Q: What does PBEsol give for orthorhombic NbAu2 in Cmcm?
A: The mean density of states in a window of roughly ±0.4 eV centred on E_F is 0.634 states/eV per atom.

Q: What does LDA give for Re substituting for Ge in β-MoGe2 in I4/mmm (1 in 18)?
A: The mean density of states in a window of roughly ±0.4 eV centred on E_F is 0.408 states/eV per atom.

Task: estimate the TPSS result for orthorhombic Mg5Sc3 in Cmmm.
Answer: mean density of states in a window of roughly ±0.4 eV centred on E_F 0.873 states/eV per atom

Task: estimate the r2SCAN result for Na substituting for Sr (15-fold site) in Sr3PtSn3 in P-1 (1 in 12).
Answer: mean density of states in a window of roughly ±0.4 eV centred on E_F 0.408 states/eV per atom

Task: estimate the SCAN+rVV10 result for Hf4S5Te3 in Pm.
Answer: mean density of states in a window of roughly ±0.4 eV centred on E_F 0.130 states/eV per atom

Q: What does PBEsol give for a neutral B-on-Zn antisite in Sc2Rh5ZnB2 in P4/mbm (40-atom cell)?
A: The mean density of states in a window of roughly ±0.4 eV centred on E_F is 0.351 states/eV per atom.

Task: estimate the r2SCAN result for a neutral H interstitial in Na2MnSnO4 in P2/m (32-atom cell).
Answer: mean density of states in a window of roughly ±0.4 eV centred on E_F 0.056 states/eV per atom, spin polarisation in the vicinity of the Fermi level -3.70 %, net spin magnetisation per cell 19.89 μB and highest spin moment of any atom 4.363 μB

Q: What does HSE06+D3(BJ) give for Pb substituting for Ta (PbTa) in 1T-tantalum disulfide in P-3m1 (Pb doping level: 11.1%) (remark: doubtful: the cells may differ in a second way, such as a distortion that only some of them made, so their differences needn't come from the stated change)?
A: The mean density of states in a window of roughly ±0.4 eV centred on E_F is 0.279 states/eV per atom.

Q: What does HISS give for the neutral Cu interstitial (Cu_i) in trigonal In3As2Sb in P-3m1 (calculated in a cell of 24 atoms)?
A: The mean density of states in a window of roughly ±0.4 eV centred on E_F is 0.350 states/eV per atom.

Q: What does HSE03 give for Nb substituting for Ti (NbTi) (3-fold site) in Ti4GaC3 MAX phase (Nb doping level: 3.12%)?
A: The mean density of states in a window of roughly ±0.4 eV centred on E_F is 0.210 states/eV per atom.

Q: What does LDA give for the neutral C interstitial (C_i) in monoclinic MoNiB2 in P21/m (calculated in a cell of 32 atoms)?
A: The mean density of states in a window of roughly ±0.4 eV centred on E_F is 0.338 states/eV per atom.

Task: estimate the r2SCAN result for a neutral Ca-on-Au antisite in CaAuCu4 in F-43m (24-atom cell).
Answer: mean density of states in a window of roughly ±0.4 eV centred on E_F 0.411 states/eV per atom